DFT results

| Compound | Symmetry | Method | Lowest q = 0 optical phonon frequency ν_opt (minus sign if imaginary) [1/cm] |
|---|---|---|---|
| Co5NiPd2 | No. 160 | EAM (force field) | 43.06 |